GaAl3P4 (space group P-43m), Sb on Ga's site, an ordered alloy
functional: DFT-r2SCAN
distance from the Sb atom to its nearest neighbour, P (charge 0): 2.65 Å
displacement of the Sb atom from the lattice site (charge 0): 0.04 Å